DFT results

DFT-PBEsol predicts that Al2Ru [Fm-3m] has a lowest zone-center optical phonon frequency (negative if imaginary) of 264.1 cm^-1.

MACE-MPA-0 (machine-learned potential) predicts that copper silver chloride (CuAgCl₂) [P4̄m2, #115] (external pressure of 1 GPa) has a lowest zone-center optical phonon frequency (negative if imaginary) of 32.13 cm^-1.

MACE-MPA-0 (machine-learned potential) gives Ge₂Si [I4̄m2, #119] (under biaxial strain of +2% in the (001) plane, other dimensions fixed) a lowest zone-center optical phonon frequency (negative if imaginary) of 89.88 cm^-1.

PET-OMAD-S (machine-learned potential) predicts that ordered Mg₀.₂₅Hg₀.₇₅S₀.₅Se₀.₅ [P3m1, #156] has a lowest zone-center optical phonon frequency (negative if imaginary) of 16.15 cm^-1.

PET-MAD-S 1.6 (machine-learned potential) gives yttrium scandium gallium nitride (YScGaN₃) [P3m1, #156] a lowest zone-center optical phonon frequency (negative if imaginary) of 88.74 cm^-1.

PET-MAD-S 1.6 (machine-learned potential) predicts that lanthanum silver indium antimonide (La₂AgInSb₄) [P4̄m2, #115] has a lowest zone-center optical phonon frequency (negative if imaginary) of 21.74 cm^-1.

DFT-PBEsol gives strontium zirconium tin oxide (Sr₂ZrSnO₆) [I4/m, #87] (-0.8% axial strain in the [001] direction) a lowest zone-center optical phonon frequency (negative if imaginary) of -88.81 cm^-1, an average electronic part of the relative permittivity of 4.357, a n_avg (long-wavelength limit, mean over directions) of 2.087 and a birefringence (n_e − n_o) of 0.033.

MACE-MPA-0 (machine-learned potential) predicts that ordered LaGa₀.₅In₀.₅O₃ [R3̄, #148] has a lowest zone-center optical phonon frequency (negative if imaginary) of 48.50 cm^-1.

PET-MAD-S 1.6 (machine-learned potential) gives Ti₄C₃N [Pm3̄m, #221] (-1.5% axial strain in the [001] direction) a lowest zone-center optical phonon frequency (negative if imaginary) of 248.0 cm^-1.

PET-OMat-S (machine-learned potential) predicts that A15 Mo3Os [Pm-3n] (+1.2% biaxial strain in the (001) plane) has a lowest zone-center optical phonon frequency (negative if imaginary) of 104.2 cm^-1.

DFT-PBE gives tetragonal YOCl a lowest zone-center optical phonon frequency (negative if imaginary) of 83.37 cm^-1, an average electronic part of the relative permittivity of 4.257, a n_avg (long-wavelength limit, mean over directions) of 2.063 and a birefringence (n_e − n_o) of -0.073.

SevenNet-0 (machine-learned potential) predicts that Ba₂LaAsO₆ [Fm3̄m, #225] has a lowest zone-center optical phonon frequency (negative if imaginary) of 82.20 cm^-1.

DFT-PBEsol gives a 2D sheet of SnBiSbTe₄ (+1.5% in-plane biaxial strain) a lowest zone-center optical phonon frequency (negative if imaginary) of 28.68 cm^-1.

r2SCAN+rVV10 predicts that BN [P-6m2] has a lowest zone-center optical phonon frequency (negative if imaginary) of 53.07 cm^-1.

PET-OMat-S (machine-learned potential) predicts that In₂Mn₂N₃Cl₃ [P6̄m2, #187] has a lowest zone-center optical phonon frequency (negative if imaginary) of 31.99 cm^-1.

DFT-PBEsol predicts that tetragonal zircon BiVO4 [I41/amd] (at 12 GPa) has a lowest zone-center optical phonon frequency (negative if imaginary) of -97.63 cm^-1, an average electronic part of the relative permittivity of 6.190, a n_avg (long-wavelength limit, mean over directions) of 2.488 and a birefringence (n_e − n_o) of 0.391. In the lab, BiVO4 (phase not stated) at ambient pressure shows a refractive index of 2.45 (single crystal, at 670 nm, mean refractive index).